Calculated properties

With a mean-field microkinetic model on r²SCAN+rVV10//rev-vdW-DF2 (worse than guessing on published processes), we obtain for the thermal Ni(dmap)2/NH3/H2 ALD process for Ni on Ni(111) (doses: 10 Pa for 2 s then 100 Pa for 10 s then 100 Pa for 10 s, with 5 s purges, dmap: 1-dimethylamino-2-propoxide) (remark: this model missed its lab check; the model has no sink for the precursor's carbon, so any that stays limits growth; no sign that the precursor is stable) a highest temperature of the ALD window (scanned from 50 to 400 °C) of 400 °C.